DFT results

crystal, symmetry, case, theory, net μ_spin per cell [μ_B], largest local magnetic moment (spin contribution) [μ_B]
trigonal ordered InSe₀.₅S₀.₅, P3m1, "As dopant on a Se site (site 2 of 3), sublattice concentration 1/9", SCAN+rVV10, 1.001, 0.221